crystal, symmetry, case, method, remark, activation energy for net-transport (non-tracer) diffusion of Sc along the c axis at 300 °C [eV], log10 of the mass-transport (non-tracer) diffusion coefficient of Sc along the c axis in cm²/s at 100 °C, log10 of the mass-transport (non-tracer) diffusion coefficient of Sc along the c axis in cm²/s at 300 °C, log10 of the mass-transport (non-tracer) diffusion coefficient of Sc along the c axis in cm²/s at 400 °C, "Arrhenius pre-exponential term for net Sc transport diffusivity along [001], not tracer diffusivity [cm²/s]", "ΔV* for Sc diffusion ∥ c (net transport, not tracer) [atomic volumes]"
orthorhombic ScSi (scandium monosilicide), Cmcm, 0.2 at.% excess Si, r²SCAN + transition-state theory with r²SCAN vibrations, this method missed its lab check on diffusion in compounds; a lower path may exist, 2.13, -34.3, -24.2, -21.4, 3e-06, 1.29